First-principles data

Task: estimate the revTPSS result for Mg4Te3Se (P-43m).
Answer: m_e* 0.21 m0

Task: estimate the GLLB-SC result for Pb2STe (Pmm2) (-1.5% biaxial strain in the (100) plane).
Answer: m_e* 0.23 m0

Q: What does PBE+D3(BJ) give for BiVSe4 (P21/m) (started as P21) (remark: doubtful)?
A: The m_e* is 1.70 m0.

Task: estimate the DFT (PBEsol) result for tetragonal GeHfO4 (I-4m2).
Answer: m_e* 0.50 m0

Task: estimate the PBE+D3(BJ) result for delafossite AgAlO2 (R-3m).
Answer: m_e* 0.27 m0

Q: What does revPBE give for SnZnSSe (P3m1)?
A: The m_e* is 0.43 m0.

Q: What does DFT-LDA give for tetragonal O9Pb3SnTi2 (P4mm)?
A: The m_e* is 0.75 m0.

Task: estimate the DFT (PBEsol) result for ScAlN2 (R-3m) (+1% biaxial strain in the (10-10) plane) (remark: doubtful).
Answer: m_e* 0.36 m0

Task: estimate the DFT-LDA result for α-NaS.
Answer: m_e* 0.37 m0

Q: What does DFT-LDA give for GeSi2O6 (C222)?
A: The m_e* is 0.55 m0.

Task: estimate the r2SCAN meta-GGA result for Pb2HfZrO6 (P4/mmm) (remark: doubtful).
Answer: m_e* 0.29 m0

Task: estimate the GLLB-SC result for trigonal Ge2S5SbSc (P3m1).
Answer: m_e* 0.75 m0

Q: What does PBE+D3 give for AlSb (remark: doubtful: the k-points may have missed a band edge, or a crossing of bands)?
A: The m_e* is 0.35 m0.
Experimentally, it has an electron mass of 0.3 m_e (mean value).

Q: What does DFT (PBE) give for tetragonal HfO9Sr3Zr2 (P4/mmm)?
A: The m_e* is 0.51 m0.

Q: What does DFT (PBEsol) give for monoclinic AgGaO4Zn2 (P2/m)?
A: The m_e* is 0.41 m0.

Q: What does DFT (PBEsol) give for chalcopyrite MgN2Si (I-42d) (+0.5% uniaxial strain along [001])?
A: The m_e* is 0.42 m0.

Q: What does DFT-LDA give for GeSiP2 (P3m1) (at 0.5 GPa) (remark: doubtful)?
A: The m_e* is 0.33 m0.

Q: What does DFT-LDA give for tetragonal ordered MgS0.5Se0.5 (P4/mmm) (-0.75% uniaxial strain along [110])?
A: The m_e* is 0.31 m0.

Q: What does DFT (PBEsol) give for CsInHf2O6 (P4/mmm) (at 9 GPa)?
A: The m_e* is 0.27 m0.

Q: What does vdW-DF-cx give for orthorhombic B2InN3 (Fmm2)?
A: The m_e* is 0.40 m0.

Task: estimate the mBJ result for rhombohedral ordered Cs0.5Na0.5F (R-3m) (remark: doubtful).
Answer: m_e* 0.74 m0

Q: What does DFT (PBEsol) give for orthorhombic ordered GaP0.5As0.5 (Pmn21) (+2% biaxial strain in the (001) plane, other dimensions held)?
A: The m_e* is 0.05 m0.

Task: estimate the DFT (PBE) result for Sr2HfGeO6 (Fm-3m).
Answer: m_e* 0.37 m0

Q: What does DFT (PBEsol) give for a 2D sheet of GaSe (on the lattice of GaTe)?
A: The m_e* is 0.19 m0.

Q: What does PBE+U give for monoclinic O5SbTa (Pm)?
A: The m_e* is 0.47 m0.

Q: What does DFT (PBEsol) give for orthorhombic ordered CsSn0.5Ge0.5Br1.5Cl1.5 (Pmmm) (+3% biaxial strain in the (001) plane) (remark: doubtful: the gap is so narrow that the bands may be inverted)?
A: The m_e* is 0.09 m0.

Task: estimate the DFT (PBE) result for monoclinic MgO3Si (C2/m) (+1.5% uniaxial strain along [010]).
Answer: m_e* 0.42 m0

Task: estimate the DFT (PBEsol) result for monoclinic O8SiTi3 (C2/m) (on the lattice of Sn3SiO8) (remark: doubtful).
Answer: m_e* 1.10 m0

Q: What does DFT-LDA give for monoclinic ordered Sn0.2Ge0.8Se0.2Te0.8 (Cm) (-1% biaxial strain in the (100) plane)?
A: The m_e* is 0.29 m0.

Task: estimate the DFT (PBEsol) result for tetragonal ordered CdSe0.2Te0.8 (I-4) (+1.5% uniaxial strain along [110]).
Answer: m_e* 0.05 m0

Task: estimate the r2SCAN+D3(BJ) result for Janus SSeSn (P3m1).
Answer: m_e* 0.38 m0

Q: What does r2SCAN+rVV10 give for trigonal ordered Ge0.25Si0.75O2 (P3m1)?
A: The m_e* is 0.58 m0.